Computed values

trigonal RbNpVBr6 (P-31c)
functional: r2SCAN+U+rVV10
nearest neighbours (V–Br): 2.66 Å
nearest neighbours (Np–Br): 2.89 Å
nearest neighbours (Rb–Br): 3.36 Å

orthorhombic Ag3SnTe4 (Pmn21)
functional: r2SCAN+rVV10
electrons per atom (filled shells, Ag 4d): 9.8
band centre from the Fermi level (filled shells, Ag 4d): -3.99 eV
electrons per atom (filled shells, Sn 5s): 1.4
band centre from the Fermi level (filled shells, Sn 5s): -7.96 eV
electrons per atom (filled shells, Sn 5p): 2.2
electrons per atom (filled shells, Te 5s): 1.8

orthorhombic Pd3Au4Zn2 (Immm)
functional: r2SCAN meta-GGA
reflectance (450 nm): 53 %
reflectance (550 nm): 59 %
reflectance (633 nm): 64 %
reflectance (650 nm): 65 %

monoclinic RbPb2NpBr8 (P2/m)
functional: r2SCAN+rVV10 shifted to the HSE06 gap
refractive index at 589 nm (at 26° from c): 1.95
refractive index at 589 nm (along b): 2.00
refractive index at 589 nm (at 27° from a): 2.03

C11H19NO6 (P-1)
functional: r2SCAN+rVV10
mean Bader basin volume (C): 7.1 Å³
mean Bader basin volume (H): 5.2 Å³
mean Bader basin volume (O): 16.9 Å³
mean Bader basin volume (N): 12.3 Å³

monoclinic C10H20Br2GeS4 (P2/c)
functional: r2SCAN+rVV10
shear modulus: 3.8 GPa
Young's modulus: 10.2 GPa
Poisson ratio: 0.35
density: 2.00 g/cm³
hydrostatic bulk modulus: 11.6 GPa
universal anisotropy index: 3.5

orthorhombic Fe6NiGe6 (Immm)
functional: r2SCAN meta-GGA
nearest neighbours (Fe–Ge): 2.44 Å
nearest neighbours (Ni–Ge): 2.67 Å

hexagonal ZrNi2Ga3 (P6/mmm)
functional: r2SCAN meta-GGA
unscreened plasma energy of free electrons: 4.65 eV
least unscreened plasma energy over polarisations: 4.59 eV
lowest plasmon: 15.85 eV
sunlight absorbed by an opaque piece: 47 %
daylight through a 10 nm film: 24 %
width of hyperbolic range: 0.00 eV